crystal	space group	system	method	result
Mg2LaPrPt2In6	Pmm2	-	MACE-MPA-0 (machine-learned potential)	E_form -0.59 eV atom⁻¹
AlIn5P4Sb2	Pm, monoclinic	-	DFT-r2SCAN	cell parameter a 7.417 Å; lattice constant b 4.285 Å; unit cell dimension c 10.48 Å; ρ_calc 4.827 g/cc; ⟨dNN⟩ 2.543 Å; conventional unit cell angle β 90.03 deg
PdRh2Si2	P4/mbm, tetragonal	(101) surface plane, 10.3 Å film	DFT-HSE06	calculated energy gap 0.00 eV
Ca2Ga3InZn4	P-4m2, tetragonal	In-site Sn, 1 in 4	PET-MAD-S 1.6 (machine-learned potential)	substitution energy E_sub 0.08 eV